## monoclinic Li2H2SeO5 (space group P21, no. 4)
DFT (PBEsol) results
mean distance from Se to its 4 nearest neighbours: 1.657 Å

## monoclinic MgCd4ZnSe6 (space group Pm, no. 6)
DFT-LDA results
mean distance from Se to its 4 nearest neighbours: 2.567 Å

## monoclinic Mg8S6TeSe (space group Pm, no. 6)
DFT (PBEsol) results
mean distance from Se to its 4 nearest neighbours: 2.569 Å
mean distance from Te to its 4 nearest neighbours: 2.732 Å

## Mn2SeSO8 (space group Amm2)
r2SCAN meta-GGA results
mean distance from Se to its 4 nearest neighbours: 1.655 Å

## triclinic Ag2Mg4Ga2Se3S5 (space group P1, no. 1)
r2SCAN meta-GGA results
mean distance from Se to its 4 nearest neighbours: 2.554 Å

## monoclinic ordered Hg0.125Zn0.875Se (space group Pm, no. 6)
DFT (PBE) results
mean distance from Se to its 4 nearest neighbours: 2.515 Å

## monoclinic Cd3Hg3SeS2Te3 (space group Cm, no. 8)
DFT (PBEsol) results
mean distance from Se to its 4 nearest neighbours: 2.693 Å
mean distance from S to its 4 nearest neighbours: 2.589 Å

## triclinic Li8Se3SO16 (space group P1, no. 1)
r2SCAN meta-GGA results
mean distance from Se to its 4 nearest neighbours: 1.643 Å

## orthorhombic Cd2Zn2TeSe3 (space group Fmm2, no. 42)
DFT (PBE) results
mean distance from Se to its 4 nearest neighbours: 2.600 Å

## monoclinic Nb4P4Se3S (space group C2, no. 5)
DFT (PBEsol) results
mean distance from Se to its 4 nearest neighbours: 2.686 Å
mean distance from S to its 4 nearest neighbours: 2.628 Å

## monoclinic Be3ZnSTe2Se (space group Cm, no. 8)
DFT (PBE) results
mean distance from Se to its 4 nearest neighbours: 2.347 Å
mean distance from Te to its 4 nearest neighbours: 2.468 Å

## Cd2Zn2Te3Se (space group Fmm2)
DFT (PBE) results
mean distance from Se to its 4 nearest neighbours: 2.614 Å

## orthorhombic Cd3ZnTe3Se (space group Amm2, no. 38)
r2SCAN meta-GGA results
mean distance from Se to its 4 nearest neighbours: 2.674 Å

## monoclinic NaH3SeO5 (space group Cc, no. 9)
r2SCAN meta-GGA results
mean distance from Se to its 4 nearest neighbours: 1.655 Å

## Zn4SeO3 (space group Amm2)
DFT (PBE) results
mean distance from Se to its 4 nearest neighbours: 2.382 Å

## orthorhombic ZnCd3Te2Se2 (space group Cmm2, no. 35)
DFT-LDA results
mean distance from Se to its 4 nearest neighbours: 2.582 Å

## monoclinic MgCd4ZnSe3S3 (space group Pm, no. 6)
DFT-LDA results
mean distance from Se to its 4 nearest neighbours: 2.553 Å
mean distance from S to its 4 nearest neighbours: 2.470 Å